Computed values

Formula; Space group; Case; Method; Remark; Result
Al3O3N glass; -; one Kr atom, bottleneck of one cell, d(center–nearest atom) = 1.16 Å in the unperturbed host, guest–host d_min = 2.45 Å for Kr···Al; transition-state theory on r²SCAN+rVV10; "not checked against measurements; a learned potential made the glass; bonds of the glass change; the gas only turns or shifts at the saddle; a lower path may be missing; uncertain by an order of magnitude or more; a real film may be far more permeable"; "log10 P at 25 °C for that cell (dilute-gas permeability P in mol/(m·s·Pa)) -124.7; log10 P at 200 °C for that cell (dilute-gas permeability P in mol/(m·s·Pa)) -83.9; log10 P at 400 °C for that cell (dilute-gas permeability P in mol/(m·s·Pa)) -63.3"
O interstitial in amorphous In-Ga-O (In:Ga = 1:1); -; site hosting a peroxide (O–O) dimer at q = 0, O neighbours In at 2.26, 2.31, 2.41 Å and O neighbours In at 2.16, 2.30 Å, n-type limit with E_F at the CBM, O chemical potential from ½O2; DD-PBE0; "a learned potential made the glass; not checked against measurements, and a related check on crystals missed; a single hole may be bound too weakly; one site in one model; a lower form of another sort isn't counted"; formation energy in charge state -1 0.05 eV
dangling bond on a Si atom bonded to three O, with Br added, near the interface of SiO2 on Si(110); -; a-SiO2 side of interface 2, d = 4.3 Å; r2SCAN meta-GGA; "one site in one model; the site was built around H, so may be tight; a lower structure may be missing; not checked against measurements"; "energy released on binding a free Br atom, with the defect in charge state 0 both before and after 3.96 eV; energy gained on binding a free bromine atom when the Fermi level lies at the valence band maximum of silicon 3.42 eV; Br binding energy with respect to the isolated atom, Fermi energy at the centre of the Si band gap (positive if binding is favourable) 3.80 eV; E_b vs. free Br atom (E_F = E_C of Si, positive if bound) 3.96 eV"
OH⁻-induced Si-H bond rupture in the Si(GeH3)3-H cluster of SiGe, with N(CH3)4⁺, in water; -; associative reaction path, 1 M etchant as a preformed complex, 3 added explicit waters; LC-ωPBE-D3(BJ)/SMD//B3LYP-D4; this method missed its lab check; "Gibbs free energy of the reactant complex relative to the separated reactants at 25 °C 19.4 kJ mol⁻¹; relative Gibbs energy of TS1 (Si-O formation, 25 °C, separated reactants taken as zero) 51.1 kJ mol⁻¹; ΔG of the adduct intermediate with respect to the separate reactants at 25 °C 38.6 kJ mol⁻¹; ΔG_TS2 (Si-H breaking + H transfer, T = 25 °C, relative to the free reactants) 81.0 kJ mol⁻¹; Gibbs free energy change from the separated reactants to the product complex at 25 °C -57.9 kJ mol⁻¹"
gaseous GeCl3(NEtMe); -; name: trichloro(ethylmethylamino)germane; G0W0@ωB97X-D3(BJ)//ωB97X-D3(BJ); -; "E_B of occupied level 1 (numbered from the HOMO, degenerate levels grouped) 9.3 eV; E_B of occupied level 2 (numbered from the HOMO, degenerate levels grouped) 11.8 eV; E_B of occupied level 3 (numbered from the HOMO, degenerate levels grouped) 12.0 eV; E_B of occupied level 4 (numbered from the HOMO, degenerate levels grouped) 12.0 eV; E_B of occupied level 5 (numbered from the HOMO, degenerate levels grouped) 12.5 eV; E_B of occupied level 6 (numbered from the HOMO, degenerate levels grouped) 12.9 eV"
initially bare InP(110), after adsorbing 8.2 I per nm²; -; 1.47 nm² cell; r²SCAN+rVV10; a rebuilt layer, which a real surface needn't reach; "mean Bader charge of added I bonded to 1 In -0.40 e; average I-In distance for added I with 1 bonded In neighbors 2.700 Å"
amorphous In-Zn-O with In:Zn = 1:1; -; "O atom (bonded to 3 In and 1 Zn; 2.71 Å from the defect) at an O vacancy holding two H (charge +2; as one H on metal and a hydroxyl; the missing O was bonded to 3 In; nearest metals In at 1.9 Å, In at 2.3 Å, In at 2.7 Å, Zn at 3.3 Å and Zn at 3.4 Å)"; HSE06 on r²SCAN geometries; "such values missed their lab check; a learned potential made the glass; includes a lasting rearrangement of the glass"; ¹⁷O QCC (C_Q) -2.38 MHz
bilayer of WSiGeN4 (N-Si-N-W-N-Ge-N from the bottom) on WSi2N4 midway between AbBcBbA BaAcAaB and AbBcBbA CbBaBbC stacking; -; site order bottom to top, uppercase = anion, coherently strained layers; optB86b-vdW; not checked against measurements; "total energy minus that of the AbBcBbA BaAcAaB stacking 35.82 meV per unit cell; vertical distance between the nearest atomic planes of adjacent layers 3.085 Å; ΔV (top vacuum − bottom vacuum) -541.8 mV"
Y2O3 in its bulk form; Ia-3; etch reaction 1/2 Y2O3(s) + 3 CF3COOH(g) → Y(CF3COO)3(g) + 1.5 H2O(g); HSE06-D3(BJ)//r²SCAN+rVV10; only r2SCAN+rVV10 has a lab check's verdict; energy of the overall reaction per atom removed 0.60 eV
4H-SiC; -; magnesium-carbon pair (Mg_Si–C_i), at the k site of the Si sublattice, magnetization 0 μB (charge state +2) and 1 μB (charge state +1), metastable geometry in charge state +2; DD-r²SCAN; "it has rearranged away from the named sites; the same atoms are lower as another defect; such values missed their lab check"; "E_em^vert (e⁻ capture, initial q = +2) 2.53 eV; vertical photoionization energy for hole emission from charge state +2 0.97 eV"
amorphous In-Ga-Zn oxide (In:Ga:Zn = 5:1:6); -; "O atom (bonded to 3 In and 1 Zn; 3.21 Å from the defect) at interstitial H (charge -1; as a hydroxyl; nearest metals Zn at 2.3 Å, In at 2.5 Å, Ga at 2.8 Å, In at 3.0 Å and Zn at 3.2 Å)"; r2SCAN meta-GGA; "such values missed their lab check; a learned potential made the glass; it may ionize in a larger cell; metals trap two of the electrons, and in HSE06 such forms are almost never as stable as charge +1; includes a lasting rearrangement of the glass"; "¹⁷O QCC (C_Q) 2.42 MHz; asymmetry parameter of the nuclear quadrupole interaction 0.40"
CoCp(CO)2 adsorbed on hydroxylated wurtzite ZnO(10-10), with 3.0 terminal OH, 3.0 bridging OH and 3.0 H2O per nm²; -; coverage 0.75 per nm², intact; RPBE-D3//r²SCAN+rVV10; not checked against measurements; adsorption energy E_ads (negative = exothermic) -0.62 eV
Ni2Si; Pnma; interstitial Fe; RPBE on r²SCAN geometries; "not checked against measurements; it pushes an atom of Ni off its site"; E_sol(Fe) vs. bulk Fe 3.15 eV
aqueous conversion of [Cd(C2HO4)(H2O)5]⁺ (octahedral, singlet, ligand bound by 1 carboxyl O, protonated at carboxyl O) to [Cd(C2HO4)(H2O)6]⁺ (capped trigonal prismatic, singlet, ligand bound by 1 carboxyl O, protonated at carboxyl O); -; "balanced by liquid water; ligand, in any protonation state: oxalate"; ωB97M-V/SMD//B3LYP-D4 with 12 explicit outer waters and a learned potential's vibrations; "not checked against measurements; unsure by about 10 kJ/mol"; standard-state Gibbs free energy change (25 °C) 12.0 kJ mol⁻¹
gaseous Mo(CO)4(py); -; name: tetracarbonyl(pyridine)molybdenum; PBE0-D3(BJ)//ωB97X-D3(BJ); not checked against measurements; "vertical ionisation energy (VIE) 7.34 eV; adiabatic IE 7.11 eV; vertical first electron affinity 1.13 eV; AEA 1.26 eV; anion vertical detachment energy 1.45 eV"
monoclinic HfO2; -; yttrium-zirconium pair (Y_Hf–Zr_Hf), charge 0, spin 1/2, about C1 symmetry, nucleus: Y with 7 O at 2.16 to 2.37 Å, part of the defect, 2.37 Å from the atom with the most spin; DD-PBE0 on HSE06 geometries; the isotropic part lacks core polarization; "A_iso(⁸⁹Y) 2.67 MHz; ⁸⁹Y uniaxial hyperfine constant (A∥ − a_iso)/2 -0.14 MHz"